## bare NiSi(010), in the setting Pnma, whose b is the shortest axis versus amorphous SiO2 with 4.1 OH per nm², initial uptake of tricarbonyl(trimethylenemethane)ruthenium after the inhibitor aniline (100 Pa; a layer with a one-molecule gap in each cell wherever it stays), precursor gas at 10 Pa
transition-state theory on r2SCAN+rVV10 (no better than guessing on published processes) results
remark: this method missed its lab check on sticking probabilities; first steps on ideal surfaces, not a film's selectivity; one patch of a glass that a learned potential made; the reference surface relaxed to a lower form; the slab has a lower form; this approach missed its lab check on selectivity; uptake on NiSi(010) is rough
log10 of the uptake rate on NiSi(010) over that on SiO2 (150 °C): 0.9